DD-PBE0 on HSE06 geometries predicts that the Cu-S pair (Cu<sub>i</sub>–S<sub>O</sub>) in monoclinic HfO<sub>2</sub> (charge 0, spin 1/2, on the O site with 3 Hf at a mean 2.08 Å, about C1 symmetry, nucleus: Hf with 7 O at 2.03 to 2.29 Å, 4.4 Å from the atom with the most spin) (remark: hardly checked against measurements for such a metal; this charge is never the stable one; the orbital term is left out, and may be large; the isotropic part lacks core polarization) has an isotropic ¹⁷⁷Hf hyperfine coupling a of 42.6 MHz and an axial ¹⁷⁷Hf hyperfine coupling b (A∥ = a + 2b) of 1.23 MHz.